First-principles data

We ran HSE06 on Sc2TiO (P63/mmc, No. 194) and found that its lowest zone-center optical phonon frequency (negative if imaginary) is 81.85 cm⁻¹.
When Cs2KNaOAt2 (Immm, No. 71) is calculated with r2SCAN, the ρ is 4.528 g/cm³, the mean nearest-neighbour (NN) spacing is 2.957 Å, the unit-cell edge length a is 4.904 Å, the b-axis lattice constant is 5.923 Å, the c-axis lattice parameter is 19.29 Å and the average distance from Na to its 2 nearest neighbors is 2.452 Å.